Computed values

| Compound | Case | Theory | Remark | Thermodynamic threshold energy at 0 K [eV] |
|---|---|---|---|---|
| gas-phase dissociative ionization e⁻ + SeMe2 → SeMe⁺ + CH3 + 2 e⁻ | - | ωB97M-V//ωB97X-D3(BJ) | not checked against measurements | 11.44 |
| Cl⁻ formation from gaseous SeCl₂ by electron-induced ion-pair dissociation, leaving SeCl⁺ | - | PBE0-D3(BJ)//ωB97X-D3(BJ) | not checked against measurements | 8.27 |
| reaction TaCl₄(OH)(g) + e⁻ → TaCl₄⁺(g) + OH⁻(g) + e⁻ | - | B2GP-PLYP-D3(BJ)//ωB97X-D3(BJ) | not checked against measurements | 9.72 |
| gas-phase dissociative electron attachment e⁻ + AlMe2(SMe) → AlMe2 + SMe⁻ | - | r2SCAN-D4//ωB97X-D3(BJ) | not checked against measurements | 2.08 |
| gas-phase EI fragmentation pathway AlH₂(NCO) + e⁻ → AlH(NCO) + H⁺ + 2e⁻ | - | B2GP-PLYP-D3(BJ)//ωB97X-D3(BJ) | not checked against measurements | 17.09 |
| gas-phase EI fragmentation pathway La(SiH₃)Cl₂ + e⁻ → La(SiH₃)Cl + Cl⁺ + 2e⁻ | - | CCSD(T)//ωB97X-D3(BJ) | not checked against measurements | 18.19 |
| gas-phase dissociative electron attachment e⁻ + GaH2(OtBu) → GaH2 + OtBu⁻ | - | r2SCAN-D4//ωB97X-D3(BJ) | not checked against measurements | 2.17 |
| gas-phase EI fragmentation pathway TiClI + e⁻ → TiCl + I⁺ + 2e⁻ | - | CCSD(T)//ωB97X-D3(BJ) | not checked against measurements; includes a large, rough spin-orbit shift | 13.94 |
| the gas-phase dissociative electron attachment e⁻ + SnF4 → SnF3 + F⁻ | - | PBE0-D3(BJ)//ωB97X-D3(BJ) | not checked against measurements | 1.15 |
| dissociative electron attachment to gas-phase TeO₂Br₂ yielding TeO₂Br⁻ + Br | - | CCSD(T)//ωB97X-D3(BJ) | not checked against measurements | -2.70 |
| process NbI(g) + e⁻ → Nb(g) + I⁺(g) + 2e⁻ | - | B2GP-PLYP-D3(BJ)//ωB97X-D3(BJ) | not checked against measurements; includes a large, rough spin-orbit shift | 13.62 |
| the gas-phase dissociative ionization e⁻ + TeO2(OH)2 → TeO2(OH) + OH⁺ + 2 e⁻ | - | r2SCAN-D4//ωB97X-D3(BJ) | not checked against measurements | 15.61 |
| gas-phase ion-pair formation e⁻ + TaEtCl2 → TaEtCl⁺ (rearranged) + Cl⁻ + e⁻ | - | B2GP-PLYP-D3(BJ)//ωB97X-D3(BJ) | not checked against measurements; a ground state's spin is unsure | 8.18 |
| dissociative electron attachment to gas-phase RhFCl yielding RhF⁻ + Cl | - | B2GP-PLYP-D3(BJ)//ωB97X-D3(BJ) | not checked against measurements; a ground state's spin is unsure | 2.20 |
| the gas-phase dissociative electron attachment e⁻ + InMe(AsH3) → In(AsH3)⁻ + CH3 | - | CCSD(T)//ωB97X-D3(BJ) | not checked against measurements | 1.88 |
| gas-phase dissociative electron attachment e⁻ + GeMe(CF3) → GeMe⁻ + CF3 | - | ωB97M-V//ωB97X-D3(BJ) | not checked against measurements | 2.14 |
| Mn(CO) + Cl⁻ channel of DEA to gaseous MnCl(CO) | - | PBE0-D3(BJ)//ωB97X-D3(BJ) | not checked against measurements; a ligand is only loosely held, with no true bond | 0.96 |
| reaction S(O)H₂(g) + e⁻ → S(O)H⁺(g) + H(g) + 2e⁻ | - | CCSD(T)//ωB97X-D3(BJ) | not checked against measurements | 12.31 |
| gas-phase ion-pair formation e⁻ + CH2=CMeCOOMe → CH3C(CH2)CO⁺ + OCH3⁻ + e⁻ | parent molecule: methyl methacrylate | PBE0-D3(BJ)//ωB97X-D3(BJ) | not checked against measurements | 9.43 |
| process OsO(g) + e⁻ → Os(g) + O⁺(g) + 2e⁻ | - | r2SCAN-D4//ωB97X-D3(BJ) | not checked against measurements; a ground state's spin is unsure; lacks the spin-orbit correction | 19.28 |
| electron-attachment-induced dissociation of gaseous InCl₃·THF into InCl₂·THF and a free Cl⁻ ion | thf: tetrahydrofuran | PBE0-D3(BJ)//ωB97X-D3(BJ) | not checked against measurements | 0.39 |
| gas-phase dissociative electron attachment e⁻ + SiMe3(O2CH) → SiMe3⁻ + O2CH | - | ωB97M-V//ωB97X-D3(BJ) | not checked against measurements | 4.58 |
| gas-phase ion-pair formation e⁻ + SiMe3Et → SiMe3⁺ + C2H5⁻ + e⁻ | - | CCSD(T)//ωB97X-D3(BJ) | not checked against measurements | 10.26 |
| gas-phase dissociative ionization e⁻ + SiH2F(NsBu2) → SiH2(NsBu2) + F⁺ + 2 e⁻ | - | PBE0-D3(BJ)//ωB97X-D3(BJ) | not checked against measurements | 23.83 |